cubic GdIr₂ (Fd3̄m), (110) surface plane, terminated by a half layer of Ir over GdIr; DFT-r2SCAN; surface formation energy: 2.11 J m-2
Al8Ge (I4/mmm), (110) surface, ending in 3 Al over 3 Al; DFT-r2SCAN; E_vac − E_F: 4.37 eV